At the HSE06 level, a neutral V_Al center in Ag2AlTe3 in Cc (36 atoms per supercell) shows a D(E) averaged from about 0.4 eV below to about 0.4 eV above EF of 0.441 states/eV per atom.
At the r2SCAN level, a neutral Au_P center in SrAuP in Pmmm (supercell size: 24 atoms, reference: pure elements) shows a defect formation energy of 0.68 eV.
According to HSE06, a neutral V_Ga center (site 2 of 4) in In2Ga4P5Sb in Cm (supercell size: 36 atoms, reference: pure elements) (remark: doubtful: it includes the strain energy of another functional's geometry) has a defect formation energy of 5.12 eV.
According to HSE06, Ge substituting for Pt in Pt2Si3 in P63/mmc (1 in 12) (remark: doubtful) has a substitution energy E_sub of 2.84 eV.
At the HSE03 level, VInSbF6 in P3 shows a theoretical largest spacing between adjacent energy levels near the Fermi level of 2.298 eV, a theoretical energy separation between the highest filled and lowest empty states of 2.298 eV and a largest local spin magnetic moment μ_spin of 2.692 μB.
According to SOGGA, P substituting for N in Zr3GaN2 in P63/mmc (1 in 12) has a D(E) averaged from about 0.4 eV below to about 0.4 eV above EF of 0.426 states/eV per atom.
At the PBEsol level, AuAg3In in R3m shows a lowest ω_opt(Γ) (< 0 if imaginary) of 39.03 cm-1.
At the EV93 level, a (010) slab of CaIr2B2 (film thickness ~9 Å) shows a work function Φ of 3.94 eV.
At the r2SCAN level, a neutral Al_Pd center in Ca2Pt3PdAl4 in P-4m2 (supercell size: 40 atoms, reference: pure elements) shows a defect formation energy of 1.45 eV.
At the LDA level, a neutral Se_i center in 2H-vanadium diselenide in P6_3/mmc (24 atoms per supercell) (remark: doubtful: the moment doesn't fit the electron count, so bands are partly filled on this k-mesh) shows a cell spin magnetic moment of 2.866 μB and a largest local spin magnetic moment μ_spin of 0.582 μB.
According to r2SCAN, ordered AlAs0.5Sb0.5 in Cm has a D(E) averaged from about 0.4 eV below to about 0.4 eV above EF of 0.270 states/eV per atom.
At the BEEF-vdW level, BaAuO2 (11-20) in R-3m (film thickness 8.4 Å) (remark: doubtful: it includes the strain energy of another functional's geometry) shows a surface energy per unit area of 0.42 J m⁻².
At the HISS level, the (10-10) surface of Zr2NiZn3 in P63/mmc (13.2 Å film) shows a theoretical bandgap of 0.00 eV.
At the r2SCAN level, the (100) surface of Ta3NbV in C2/m (6.6 Å film) shows a theoretical bandgap of 0.00 eV.
According to HSE06, Cd2CoAs2O8 in P-1 has a largest local spin magnetic moment μ_spin of 2.716 μB.
At the r2SCAN level, InMnI3 in C2/m (remark: not the ground state; doubtful: it includes the strain energy of another functional's geometry) shows an enthalpy of formation of -0.80 eV per atom.
At the PBEsol level, a neutral He_i center in Ta4NiAl in P4/mcc (24 atoms per supercell) shows a D(E) averaged from about 0.4 eV below to about 0.4 eV above EF of 0.717 states/eV per atom.
According to PBEsol, Au4Ag in C2/m has a lowest ω_opt(Γ) (< 0 if imaginary) of 76.05 cm-1.
At the r2SCAN level, a neutral Zr_Ge center in ZrTiGeSi3 in C222_1 (supercell size: 36 atoms, reference: pure elements) shows a defect formation energy of 0.86 eV.
According to PBEsol, a neutral Sc_Mg center (next to 1 Mg, 3 Sc and 12 Zn) in Mg3ScZn8 in P3m1 (supercell size: 36 atoms, reference: pure elements) has a defect formation energy of -0.86 eV.
At the r2SCAN level, a neutral B_Rh center (14-fold site) in Mg2Rh5CoB2 in P4/mbm (40 atoms per supercell) shows a displacement d_max of the most displaced host atom of 1.076 angstrom.
According to MACE-MPA-0 (machine-learned potential), HfPdSi (010) in P2_1/m (film thickness 3.9 Å) has a surface energy per unit area of 2.00 J m⁻².
According to HSE06, V2MoAu (001) in P4/nmm (film thickness 12.3 Å) has a theoretical bandgap of 0.00 eV.
According to r2SCAN, Sr2AuN in R3m has an enthalpy of formation of -0.76 eV per atom.